Simulation summary

| Formula | Symmetry | Functional | Onset of direct absorption at 1 per μm [eV] | Calculated onset above band gap [eV] | Onset of direct absorption at 10 per μm [eV] | Direct absorption at 589 nm [per μm] | Efficiency of an ideal solar cell 0.5 μm thick by direct absorption [%] |
|---|---|---|---|---|---|---|---|
| CoGeTeO6 | P-31c | r²SCAN+U shifted to the HSE06 gap | 4.16 | 0.62 | 4.97 | 0.00 | 0.0 |
| CuCaRb2Cl5 | Cmc2_1 | r²SCAN+rVV10 shifted to the HSE06 gap | 4.18 | 0.10 | 5.86 | 0.00 | 0.0 |
| TiNa2Te3O12 | C2/m | r²SCAN shifted to the HSE06 gap | 3.99 | 0.72 | 4.35 | 0.00 | 0.1 |
| Rb2Cu(CO3)2 | C2/m | r²SCAN shifted to the HSE06 gap | 3.84 | 0.10 | 3.84 | 0.00 | 0.2 |